First-principles data

cubic Li2Mg2P3O9N (P213), point defect v_N by r²SCAN with HSE06 band edges -> number of singly occupied orbitals in the +3 charge state 0.00, number of singly occupied orbitals in the +1 charge state 0.00, number of singly occupied orbitals in the 0 charge state 1, number of singly occupied orbitals in the -1 charge state 0.00, number of singly occupied orbitals in the -2 charge state 1, number of singly occupied orbitals in the -3 charge state 0.00
monoclinic CaGeSiO5 (C2/c), point defect La_Ca by r²SCAN with HSE06 band edges -> number of singly occupied orbitals in the +1 charge state 0.00, number of singly occupied orbitals in the 0 charge state 1, number of singly occupied orbitals in the -1 charge state 0.00
monoclinic Sr6Y2Al4O15 (C2), point defect v_Sr, Wyck. 4c, x/a = 0.16, y/b = 0.56, z/c = 0.97 by r²SCAN with HSE06 band edges (remark: further charges may be stable) -> number of singly occupied orbitals in the -1 charge state 1, number of singly occupied orbitals in the -2 charge state 0.00
monoclinic LaCuSe2 (P21/c), point defect Cu_La by r²SCAN with HSE06 band edges -> number of singly occupied orbitals in the 0 charge state 0.00, number of singly occupied orbitals in the -1 charge state 1, number of singly occupied orbitals in the -2 charge state 0.00